DFT results

Q: What does a collision-limit estimate on ωB97M-V//PBE0-D3(BJ) give for the gas-phase reaction GaH2(NHtBu) → GaH2 + NHtBu (remark: not checked against measurements)?
A: The log10 of the upper-bound first-order rate constant (s⁻¹) in the high-pressure limit at 200 °C is -20.9, the log10 of the upper-bound first-order rate constant (s⁻¹) in the high-pressure limit at 300 °C is -14.0 and the log10 of the upper-bound first-order rate constant (s⁻¹) in the high-pressure limit at 400 °C is -9.1.

Q: What does rev-vdW-DF2//r2SCAN+rVV10 give for CF3COOH on an initially clean (111) surface of Cu2O (coverage 0.81 per nm², reacted: split into C2O2F3 (on Cu) and H (on O), 1 O-H bond opened) (remark: not checked against measurements; other products may be lower)?
A: The energy change on reactive adsorption of the gas-phase molecule (negative if exothermic) is -1.48 eV.

Q: What does HSE06 + Boltzmann transport with a constant mean free path give for hexagonal SrHgPb in P6_3mc (crystal structure from r2SCAN) (remark: the same calculation in r2SCAN missed its lab check)?
A: The ordinary Hall coefficient R0 at 295 K in a weak field parallel to a (negative for electron-like carriers) is -90.7 ×10⁻¹⁰ m³/C, the low-field ordinary RH (295 K, H ∥ c) is -72.3 ×10⁻¹⁰ m³/C and the ordinary Hall effect (OHE) coefficient averaged over orientations at 295 K (weak field, negative for electrons) is -84.6 ×10⁻¹⁰ m³/C.

Task: estimate the DFT-PBEsol result for interstitial H in rutile SnO2 in P42/mnm (in the lowest form on its migration path) (remark: not checked against measurements).
Answer: Ω_rel for q = +1 with EF at the valence-band maximum 1.8 Å³ and Ω_rel for q = +1 with EF at the conduction-band minimum 10.4 Å³

Task: estimate the r2SCAN+rVV10 result for ZnO in the flat-layer P6_3/mmc-type hexagonal structure (planarity imposed), 66.7% of cation sites occupied by Mg (fully relaxed, single Mg32Zn16O48 SQS) (remark: not checked against measurements).
Answer: energy referenced to the wurtzite polymorph -32.5 meV per formula unit

Task: estimate the rev-vdW-DF2 result for a bilayer of α-In2Se3 (fourfold side up) on α-In2Se3 (fourfold side down) midway between AbBcA BaCcB and AbBcA CbAaC stacking (at +1% biaxial strain, sites lettered from the bottom, anions in capitals) (remark: not checked against measurements; sensitive to the choice of valence shells).
Answer: energy difference relative to the AbBcA BaCcB stacking configuration 25.52 meV per unit cell and d_int (distance between the layers' facing atomic planes) 3.032 Å

Task: estimate the HSE06-D3(BJ)//r2SCAN+rVV10 with a CCSD(T) cluster correction result for the etch step (*O)3GeF + H2O(g) → (*O)2GeF(OH) + *OH (H2O breaking the Ge-O back bond; Ge in place of the reacting Si atom) on α-cristobalite SiO2(101) with 4.9 single silanols per nm² (1.63 nm² cell) (remark: not checked against measurements).
Answer: binding energy of the reactant to the surface (negative if bound) -0.66 eV and reaction energy from separated reactants to product 0.07 eV

Task: estimate the r2SCAN ΔSCF on r2SCAN+rVV10 geometries result for a surface Rh atom (bonded to 9 Rh, and to N of the adsorbate; 0.2 Å above the adsorbate-free surface's top heavy atom) beside intact adsorbed N2 on bare Rh(111) (coverage 1.01 per nm²).
Answer: Rh 3d5/2 core-electron binding energy (CEBE) from EF on a scale anchored to one measured line 307.41 eV, Rh 3d5/2 relative binding energy (substrate line set to zero) 0.19 eV, initial-state part of BE(Rh 3d5/2) − BE(substrate Rh 3d5/2) -0.03 eV and final-state component of the Rh 3d5/2 CLS (referenced to the substrate line) 0.22 eV

Q: What does DFT (r2SCAN) give for an In atom (bonded to 5 O at 2.06 to 2.25 Å) in InGaZnO4 (amorphous, low density, 4.75 g/cm³) (quenched structure 3, no defects) (remark: such values missed their lab check, which had only other elements; a learned potential made the glass)?
A: The indium-115 quadrupolar coupling C_Q is 310 MHz and the quadrupolar asymmetry is 0.69.

Q: What does hybrid DFT (HSE06) give for an O vacancy with added 2 H near the interface of amorphous Al2O3 on β-Ga2O3(-201) (1.1 Å into the amorphous Al2O3 from interface 1) (remark: one site in one model; a lower structure may be missing; includes a wider rearrangement of the stack; not checked against measurements)?
A: The E_bind(2 H) referenced to free atoms, positive for binding, q = +2 for both initial and final states is 5.22 eV and the binding energy (positive if bound) relative to 2 free H atoms (Fermi level at mid-gap of β-Ga2O3) is 5.22 eV.

Q: What does LAK + Boltzmann transport with a constant mean free path give for tetragonal Mo5Ge3 in I4/mcm (crystal structure from r2SCAN) (remark: not checked against measurements)?
A: The relative resistivity change in a transverse magnetic field (orbital effect, averaged over three axes, B times mean free path of 100 T nm) is 2.6 %, the relative resistivity change in a transverse magnetic field (orbital effect, averaged over three axes, B times mean free path of 1000 T nm) is 59 %, the longitudinal orbital MR ratio [ρ(B) − ρ(0)]/ρ(0) at Bℓ = 100 T nm, three-axis mean is 1.4 % and the longitudinal orbital MR ratio [ρ(B) − ρ(0)]/ρ(0) at Bℓ = 1000 T nm, three-axis mean is 21 %.

Task: estimate the r2SCAN+rVV10 result for the reaction Ge-S + HF → Ge-F + H-S of one molecule with one Ge-S bond in GeS2 (amorphous) (attack on Ge bonded to 4 S, cleaving one typical 2.27 Å bond to S that bridges 2 Ge at 82°) (remark: this method missed its lab check on reaction energies; a learned potential made the glass).
Answer: overall reaction energy from the free gas molecule and guest-free glass to the product (negative if downhill) -0.24 eV

Task: estimate the HISS result for the silicon-vacancy pair (Si_Ga–V_As) in gallium arsenide (net magnetization 1 μB (q = +1), 0 μB (q = 0)) (remark: one charge is never the lowest (negative U); such barriers missed their lab check, and real ones can be far lower).
Answer: Marcus electron-capture barrier, q = +1 0.49 eV and Marcus barrier for valence-band hole capture by the 0 charge state 0.02 eV

Q: What does optB88-vdW//rev-vdW-DF2 give for SiI* dissociation to I* + Si* over Si-terminated CoSi2(111) (remark: not checked against measurements)?
A: The ΔE_rxn (species adsorbed separately) is -0.12 eV.

Q: What does DFT-PBEsol give for Si migration by the interstitial mechanism in zinc-blende GaP in F-43m (path: the lowest for long-range travel, charge +2) (remark: a rival form or path lies close; not checked against measurements)?
A: The migration volume (positive if pressure raises the barrier) is -1.0 Å³, the biaxial strain sensitivity of the activation energy for migration, (001) plane, tension positive, signed minimum over orientations is -9 meV/%, the rate of change of the diffusion barrier with equibiaxial tensile strain in the (001) plane, highest value over orientations is 36 meV/%, the smallest signed change in migration barrier per unit tensile strain over all orientations, uniaxial stress along [110] is -83 meV/% and the maximum strain derivative of the migration barrier over orientations, uniaxial stress along [110] (tensile strain positive) is 74 meV/%.

Q: What does r2SCAN-D4/SMD//B3LYP-D4 give for Si nitride Si-N bond cleavage by OH⁻ (Si(NH2)F2-NH2 cluster, aqueous phase) (microsolvated by 3 extra waters, 1 mol/L etchant, associative route) (remark: this method missed its lab check)?
A: The G(reactant complex) − G(separated reactants) at 25 °C is 30.0 kJ mol⁻¹, the Gibbs free energy of the first transition state (Si-O bond formation and H transfer) relative to the separated reactants at 25 °C is 39.6 kJ mol⁻¹, the relative Gibbs energy of intermediate 1 (adduct, 25 °C, separated reactants = 0) is -38.3 kJ mol⁻¹, the relative free energy of the second transition structure (H transfer) at 25 °C, with the sum of the isolated reactants set to zero is -24.2 kJ mol⁻¹, the relative free energy at 25 °C of the adduct formed as the second intermediate, with the sum of the isolated reactants set to zero is -30.4 kJ mol⁻¹ and the Gibbs free energy of TS3 (Si-N bond cleavage and H transfer) relative to the separated reactants at 25 °C is -17.6 kJ mol⁻¹.

Q: What does HSE06 (relaxed in HSE06) give for O interstitial in amorphous In-Ga-Zn-O (In:Ga:Zn = 5:1:3) (at a site where it rests at charge 0 as a peroxide ion, with O bonded to In at 2.17 Å, In at 2.21 Å, and O bonded to Zn at 2.00 Å, Zn at 2.07 Å, Zn at 2.19 Å) (remark: a learned potential made the glass; not checked against measurements, and a related check on crystals missed; one site in one model)?
A: The effective Hubbard correlation energy U of the defect is -0.21 eV.

Q: What does RPA+rSE@PBEsol//r2SCAN+rVV10 give for hydroxylated anatase TiO2(001) (4.7 terminal OH per nm²) with adsorbed H2O (undissociated, 0.78 molecules/nm²) (remark: not checked against measurements; the real surface's reconstruction is left out)?
A: The Ead (negative values indicate attraction to the surface) is -0.67 eV.

Q: What does HSE06 on r2SCAN geometries give for an O atom (bonded to 3 In at 2.07 to 2.14 Å) in amorphous multicomponent oxide with In, Ga and Zn cations in a mole ratio of 3:1:2 (quenched structure 1, no defects) (remark: such values missed their lab check; a learned potential made the glass)?
A: The nuclear quadrupole coupling constant C_Q of ¹⁷O is 5.24 MHz.

Q: What does HSE06-D3(BJ)//r2SCAN+rVV10 give for the etch step (*Si)2(*SiH)SiH + H2(g) → (*Si)2SiH2 + *SiH2 (H2 breaking the Si-Si dimer bond) on (2×1)-reconstructed Si(100) carrying one H on every dimer atom (1.18 nm² supercell) (remark: not checked against measurements)?
A: The initial-state adsorption energy E_ads (negative values indicate binding) is -0.06 eV and the reaction energy from the separated reactants to the product is -0.23 eV.

Q: What does transition-state theory on ωB97M-V//r2SCAN+rVV10 give for the reaction BuPO3H2 → PC4H10O3* + H* (BuPO3H2 = butylphosphonic acid) on amorphous HfO2 with 6.7 OH per nm² (1.19 nm² cell, gas at 10 Pa) (remark: r2SCAN+rVV10 missed its lab check on sticking probabilities; no saddle was found; one patch of a glass that a learned potential made)?
A: The log10 of the one-way (forward) rate per site in s⁻¹ at 250 °C, with no reverse reaction is 4.3.

Task: estimate the DFT (r2SCAN) result for the carbon-phosphorus pair (C_Si–P_Si) in beta-silicon nitride (charge -3, C1 symmetry, local vibrational mode: the 5th highest of 5 found about its light atoms, in a phonon gap) (remark: its lab check passed, but had no case like this; the defect has a further local mode, which wasn't calculated; further local modes may be missing; may lie within the host's longitudinal optical band).
Answer: harmonic vibrational wavenumber 759 cm^-1 and harmonic wavenumber ν̃ with the defect's carbon-12 atom replaced by carbon-13 755 cm^-1

Task: estimate the B2GP-PLYP-D3(BJ)//ωB97X-D3(BJ) result for the dissociative attachment of a free electron to CFBrI2 (gas phase, products CBrI2⁻ and F) (remark: not checked against measurements).
Answer: reaction threshold energy from thermochemistry at 0 K 1.85 eV

Task: estimate the HSE06 (partly with r2SCAN force constants) + T-matrix and Boltzmann transport result for substitutional gallium on the carbon site (Ga_C) in 4H-silicon carbide (4H, C(h) site, charge state +1, 2 unpaired electrons, free-carrier scattering neglected, directionally averaged) (remark: the same calculation in r2SCAN missed its lab check on dopants that give free carriers; the defect's scattering is probably a little low; leaves out scattering by the defect's spin or reorientation; rough, as it's largely extrapolated to long waves; from a small supercell, whose images affect the defect strongly).
Answer: lattice thermal conductivity at 300 K for a defect concentration of 1 × 10²¹ cm⁻³ 51.6 W/mK